Calculated properties

## Ge3 La2 Rh4 Zn1 (space group C222), point defect Sn(Ge) (4-fold site), 1 out of 9
DFT (PBEsol) results
density of states within about 0.4 eV of the Fermi energy: 0.604 states/eV per atom

## 3R-silver indium oxide, point defect Sb(Ag), 1 out of 7
r2SCAN+D3(BJ)-ATM results
substitution energy E_sub: 0.42 eV

## MgC5P2H16O9Cl2 (space group P-1), point defect Vac(C)^0 (site 4 of 5), simulation box of 70 atoms
HSE06+D3(BJ) results
calculated widest gap in the density of states around EF: 6.295 eV
calculated E_gap (HOMO-LUMO): 6.295 eV

## Al1 Cr1 Mn1 (space group I4mm), point defect Nb(Cr), 1 out of 9
r2SCAN+rVV10 results
substitution energy E_sub: 0.38 eV

## In1 Sc1 Zr1 (space group P63/mmc), point defect Pb(In), 1 out of 12
HSE06 hybrid DFT results
remark: doubtful: the cells may differ in a second way, such as a distortion that only some of them made, so their differences needn't come from the stated change
density of states within about 0.4 eV of the Fermi energy: 0.804 states/eV per atom

## Pt3 Zn2 (space group R-3m), (10-11) face, film 9.7 angstroms in thickness
DFT (PBEsol) results
calculated band gap Eg: 0.00 eV

## SrCF (space group C2/m), (010) surface, 8.1 Å film
DFT (PBEsol) results
IP: 4.64 eV

## BaSrLa2Ti4O12 (space group I4/mmm)
SevenNet-0 (machine-learned potential) results
cell volume per atom: 12.6 Å³/atom

## Ge5 Si7 (space group Pmm2)
SevenNet-0 (machine-learned potential) results
bulk elastic modulus: 75 GPa

## Pd3 Sn1 (space group I4/mmm), (100) face, film 8.1 angstroms in thickness
HSEsol results
calculated band gap Eg: 0.00 eV

## As2 B1 Rb3 (space group C2/c), (110) face, film 13.0 angstroms in thickness
HSE06 hybrid DFT results
IP: 2.98 eV

## MgCd2ZnO4 (space group Cm), La substituting for Mg (site 1 of 2), 1 in 4
DFT (PBEsol) results
remark: doubtful: it relaxed to a cell whose proportions differ from the given one's by over 8%
substitution energy E_sub: -1.71 eV

## Al1 Mn1 Ni1 Ru1 (space group F-43m)
MACE-MPA-0 (machine-learned potential) results
bulk elastic modulus: 183 GPa

## Rh2 Ta1 (space group Pnma)
r2SCAN meta-GGA results
density of states within about 0.4 eV of the Fermi energy: 0.537 states/eV per atom

## C5 Hf1 Nb2 Si2 (space group Cm)
SCAN+rVV10 results
density of states within about 0.4 eV of the Fermi energy: 0.309 states/eV per atom

## Ag1 Pt3 (space group I4/mmm), point defect Cd(Ag), 1 out of 8
DFT (PBEsol) results
substitution energy E_sub: -0.81 eV